First-principles data

With r²SCAN+SOC, we obtain for vulcanite CuTe in Pmmn (r2SCAN structure, axes a < b < c) (remark: without dispersion, so weakly bound layers or chains may lie too far apart; the lattice has imaginary phonons at 295 K in one or more functionals) a product ρλ of resistivity and mean free path (constant mean free path, along a) of 9.46 ×10⁻¹⁶ Ω m², a product ρλ of resistivity and mean free path (constant mean free path, along b) of 13.7 ×10⁻¹⁶ Ω m², a product ρλ of resistivity and mean free path (constant mean free path, along c) of 586 ×10⁻¹⁶ Ω m² and a product ρλ of resistivity and mean free path (constant mean free path, from the conductivity's mean over directions) of 16.6 ×10⁻¹⁶ Ω m².

With HSE06 hybrid DFT, we obtain for ScIr3Si7 in #167 (r2SCAN-optimized geometry) (remark: its Fermi surface is small, so slight doping could change this greatly) a product ρλ of resistivity and mean free path (constant mean free path, along a) of 1370 ×10⁻¹⁶ Ω m², a product ρλ of resistivity and mean free path (constant mean free path, along c) of 1760 ×10⁻¹⁶ Ω m² and a product ρλ of resistivity and mean free path (constant mean free path, from the conductivity's mean over directions) of 1480 ×10⁻¹⁶ Ω m².

With r²SCAN+SOC, we obtain for Nb (niobium) (remark: not checked against measurements; the phonons aren't converged) a product ρλ of resistivity and mean free path (constant mean free path) of 3.96 ×10⁻¹⁶ Ω m².

Calculations on L21 Pd2ScAl (r2SCAN-optimized geometry) with DFT (PBEsol) (remark: the lattice has imaginary phonons at 295 K in one or more functionals) yield a product ρλ of resistivity and mean free path (constant mean free path) of 9.66 ×10⁻¹⁶ Ω m².

Calculations on Li2MgIn in #225 with DFT (PBEsol) (remark: not checked against measurements) yield a product ρλ of resistivity and mean free path (constant mean free path) of 11.3 ×10⁻¹⁶ Ω m².

With RPBE, we obtain for Pd5AgP in #123 (remark: not checked against measurements) a product ρλ of resistivity and mean free path (constant mean free path, along a) of 13.2 ×10⁻¹⁶ Ω m², a product ρλ of resistivity and mean free path (constant mean free path, along c) of 13.9 ×10⁻¹⁶ Ω m² and a product ρλ of resistivity and mean free path (constant mean free path, averaged over directions) of 13.4 ×10⁻¹⁶ Ω m².

With LAK, we obtain for InMo6Se8 Chevrel phase (r2SCAN-optimized geometry) a product ρλ of resistivity and mean free path (constant mean free path, along a) of 44.2 ×10⁻¹⁶ Ω m², a product ρλ of resistivity and mean free path (constant mean free path, along c) of 39.9 ×10⁻¹⁶ Ω m² and a product ρλ of resistivity and mean free path (constant mean free path, from the conductivity's mean over directions) of 42.7 ×10⁻¹⁶ Ω m².

Calculations on C15 RbBi2 (r2SCAN-optimized geometry) with HSE06 hybrid DFT (remark: without dispersion, so weakly bound layers or chains may lie too far apart) yield a product ρλ of resistivity and mean free path (constant mean free path) of 14.9 ×10⁻¹⁶ Ω m².

Calculations on Li2CdGe in #225 (r2SCAN-optimized geometry) with r2SCAN meta-GGA (remark: the lattice has imaginary phonons at 295 K in one or more functionals) yield a product ρλ of resistivity and mean free path (constant mean free path) of 11.9 ×10⁻¹⁶ Ω m².

With r2SCAN meta-GGA, we obtain for rock-salt LuBi in Fm-3m (r2SCAN structure) (remark: without dispersion, so weakly bound layers or chains may lie too far apart) a product ρλ of resistivity and mean free path (constant mean free path) of 73.1 ×10⁻¹⁶ Ω m².

Calculations on η2-CuAl (relaxed using the r2SCAN functional, b the shortest axis and a the longest) with DFT (PBEsol) yield a product ρλ of resistivity and mean free path (constant mean free path, from the conductivity's mean over directions) of 12.1 ×10⁻¹⁶ Ω m².

Calculations on Ni5Ga3 in #65 (axes labelled so that a is shorter than b) with HSE06 hybrid DFT (remark: not checked against measurements; this method has a lower state, which isn't used) yield a product ρλ of resistivity and mean free path (constant mean free path, along a) of 10.5 ×10⁻¹⁶ Ω m², a product ρλ of resistivity and mean free path (constant mean free path, along b) of 16.2 ×10⁻¹⁶ Ω m², a product ρλ of resistivity and mean free path (constant mean free path, along c) of 13.5 ×10⁻¹⁶ Ω m² and a product ρλ of resistivity and mean free path (constant mean free path, averaged over directions) of 13.0 ×10⁻¹⁶ Ω m².